DFT results

compound & space group & functional & density [g/cm³] & energy above competing phases [meV/atom] & cohesive energy [eV/atom] & states at Fermi level [per eV per atom] \\
\hline
Ta4N5 & I4/m & r2SCAN & 13.12 & 50 & 7.43 & 0.16 \\
intermetallic Pa$_{14}$Ni$_{8}$Cu$_{42}$Al & P-6 & r2SCAN & 10.97 & 38 & 4.62 & 0.66 \\